DFT results

At the PET-OMat-S (machine-learned potential) level, zinc-blende magnesium selenide [No. 216] shows a ΔE relative to the NiAs-type structure of -27.08 meV/atom.